First-principles data

| Formula | Space group | Case | Theory | Remark | γ_usf with in-plane atomic positions held fixed and relaxation along the plane normal [mJ/m²] | u_max/u_slip on the γ-line, with relaxation only perpendicular to the slip plane | Ideal shear strength (atoms relaxed only normal to the slip plane) [GPa] |
|---|---|---|---|---|---|---|---|
| cubic CoSi₂ (cobalt disilicide) | #225 | 1/2[11̄0](111) slip, between atomic planes 1.49 Å apart, under 2% compressive biaxial strain in the plane | r²SCAN | not checked against measurements | 2251 | 0.5 | 18.62 |